At the HSE06 level, Nb2W2Mo3C7 (P3m1) shows a mean density of states in a window of roughly ±0.4 eV centred on EF of 0.274 states/eV per atom.